DFT results

compound	symmetry	case	method	result
SbCoS3	P4mm	at 2.5 GPa	DFT-PBEsol	unit-cell parameter a 4.155 Å; lattice parameter c 5.195 Å; density ρ 5.128 g/cm3; average nearest-neighbor distance 2.253 Å; minimum distance from Sb to its nearest neighbors 2.665 Å; first-shell Sb bond distance (max.) 2.665 Å
orthorhombic In₄O₄SSe	Pmmm	-	DFT-PBEsol	unit-cell parameter a 3.603 Å; b-axis lattice constant 4.100 Å; lattice parameter c 11.76 Å; density ρ 6.064 g/cm3; average nearest-neighbor distance 2.257 Å; minimum distance from In to its nearest neighbors 2.159 Å